Calculated properties

r2SCAN+rVV10 run on a-GeSeS (atomic ratio Ge:Se:S = 29:36:35) (remark: a learned potential made the glass) finished: density = 3.419 g/cm³, Young's modulus = 14.5 GPa, mean coordination = 2.58, mean bond length = 2.299 Å, formation energy = -0.217 eV/atom
r²SCAN run on amorphous Sb12Sn5S45Te38 (remark: a learned potential made the glass) finished: static dielectric constant = 24.9
r2SCAN+rVV10 run on amorphous Si63Sr21K16 oxide (remark: a learned potential made the glass) finished: density = 2.852 g/cm³, Young's modulus = 53.1 GPa, mean coordination of the cations = 5.04, mean bond length = 2.168 Å, formation energy = -3.01 eV/atom
HSE run on amorphous As27Ge18Si15S40 (remark: a learned potential made the glass) finished: theoretical gap without tail states = 2.21 eV
r2SCAN with HSE06's shift run on a-La–Hf–Bi–O (18.6 at.% La, 14.1 at.% Hf, 4.5 at.% Bi and 62.8 at.% O) (remark: a learned potential made the glass) finished: theoretical Tauc gap = 4.19 eV, refractive index at 633 nm = 2.114
a learned potential run on a-Si–O–N (33.9 at.% Si, 62.8 at.% O and 3.3 at.% N) finished: density = 2.272 g/cm³, number density = 68.33 atoms/nm³, mean coordination of the cations = 3.999
a learned potential run on a-GeSiS (atomic ratio Ge:Si:S = 13:7:80) finished: density = 2.077 g/cm³, number density = 33.75 atoms/nm³, mean coordination = 2.406
r²SCAN run on a-SnGeSe (atomic ratio Sn:Ge:Se = 9:5:86) (remark: a learned potential made the glass) finished: static dielectric constant = 9.14
r²SCAN run on a-SiN:H (30 at.% Si, 22 at.% N and 48 at.% H, 2.353 g/cm3) (remark: a learned potential made the glass) finished: static dielectric constant = 7.77
r²SCAN run on a-Hf–Al–O (19.8 at.% Hf, 16.2 at.% Al and 64 at.% O) (remark: a learned potential made the glass) finished: static dielectric constant = 15.2
r²SCAN run on a-GaSb3TeSe5 (remark: a learned potential made the glass) finished: static dielectric constant = 28.3
r²SCAN run on a-Si–Al–Y–O–N (27.2 at.% Si, 12.5 at.% Al, 2.1 at.% Y, 22.1 at.% O and 36.1 at.% N) (remark: a learned potential made the glass) finished: static dielectric constant = 9.25
r²SCAN run on amorphous As20S40Se40 (remark: a learned potential made the glass) finished: static dielectric constant = 8.21
r2SCAN with HSE06's shift run on a-InGeTeSe (atomic ratio In:Ge:Te:Se = 16:38:34:12) (remark: a learned potential made the glass) finished: refractive index at 1550 nm = 4.527
r2SCAN with HSE06's shift run on a-GeAsTeSe (atomic ratio Ge:As:Te:Se = 10:5:40:45) (remark: a learned potential made the glass; this method failed a lab check: Tauc gap, between like materials) finished: theoretical Tauc gap = 0.988 eV
r2SCAN with HSE06's shift run on a-GeTe (atomic ratio Ge:Te = 28:72) (remark: a learned potential made the glass) finished: refractive index at 1550 nm = 4.668
r²SCAN run on amorphous Zr59Nb23Ta18 oxide (remark: a learned potential made the glass) finished: static dielectric constant = 22.9
r²SCAN run on amorphous Ga25In15Se60 (remark: a learned potential made the glass) finished: static dielectric constant = 14.5
HSE run on a-GeAsS (atomic ratio Ge:As:S = 25:10:65) (remark: a learned potential made the glass) finished: theoretical gap without tail states = 3.02 eV
HSE run on a-Al–Y–La–Si–O (16 at.% Al, 14.2 at.% Y, 6.7 at.% La, 2.6 at.% Si and 60.5 at.% O) (remark: a learned potential made the glass) finished: theoretical gap with tail states = 5.17 eV
r2SCAN with HSE06's shift run on amorphous Ta50Ti42Nb8 oxide (remark: a learned potential made the glass) finished: theoretical Tauc gap = 4.24 eV, refractive index at 633 nm = 2.213
r2SCAN with HSE06's shift run on a-La–Ti–Zr–Si–O (22.2 at.% La, 9.3 at.% Ti, 3.7 at.% Zr, 1.9 at.% Si and 63 at.% O) (remark: a learned potential made the glass) finished: theoretical Tauc gap = 4.71 eV, refractive index at 633 nm = 2.098
r²SCAN run on amorphous Si62La38 oxynitride with 20% N (remark: a learned potential made the glass) finished: static dielectric constant = 13.7
r2SCAN with HSE06's shift run on amorphous Zr51Bi35La14 oxide (remark: a learned potential made the glass) finished: theoretical Tauc gap = 3.70 eV, refractive index at 633 nm = 2.250